Computed values

Task: estimate the r2SCAN+rVV10 result for a substrate-free ultrathin HfO<sub>2</sub> film (polar orthorhombic Pmn21 parent phase, (110) orientation, 5 cation layers) (indices referred to a 3.4 × 5.1 × 3.8 Å cell, in-plane lattice parameters optimized, as-cut areas used, clean surfaces) (remark: not checked against measurements; the film left that phase as it relaxed, and what it became depends on the search).
Answer: cation sublattice layer spacing L1–L2 (L1 at the surface, both faces averaged) 3.000 Å and cation sublattice layer spacing L2–L3 (L1 at the surface, both faces averaged) 3.080 Å

Task: estimate the r2SCAN+rVV10 result for a free-standing (001) film of 6 cation layers cut from polar orthorhombic (Pca21) ZrO2 (polar axis c, with 1 HCl taken up on each face per 27 Å² cell, faces named by its polarization as cut) (remark: not checked against measurements; the film left that phase as it relaxed, and what it became depends on the search).
Answer: separation of cation layers 1 and 2 (layer 1 at the face with positive polarization charge) 2.658 Å, separation of cation layers 2 and 3 (layer 1 at the face with positive polarization charge) 2.649 Å, separation of cation layers 3 and 4 (layer 1 at the face with positive polarization charge) 2.614 Å, separation of cation layers 4 and 5 (layer 1 at the face with positive polarization charge) 2.647 Å and separation of cation layers 5 and 6 (layer 1 at the face with positive polarization charge) 2.660 Å

Q: What does r2SCAN+rVV10 give for a polar o-phase (Pca21) Hf<sub>0.5</sub>Zr<sub>0.5</sub>O<sub>2</sub> (101) film with 8 layers of metal ions and vacuum on both sides (c-axis polarization, alternating hafnium and zirconium planes, uptake of 2 OH⁻ per 37 Å² on the positive face and as many H⁺ on the negative face) (remark: not checked against measurements; it may have no barrier to the lower form; only metastable)?
A: The separation of cation layers 1 and 2 (layer 1 at the face with positive polarization charge) is 1.601 Å, the separation of cation layers 2 and 3 (layer 1 at the face with positive polarization charge) is 1.935 Å, the separation of cation layers 3 and 4 (layer 1 at the face with positive polarization charge) is 1.692 Å, the separation of cation layers 4 and 5 (layer 1 at the face with positive polarization charge) is 1.881 Å, the separation of cation layers 5 and 6 (layer 1 at the face with positive polarization charge) is 1.680 Å and the separation of cation layers 6 and 7 (layer 1 at the face with positive polarization charge) is 1.907 Å.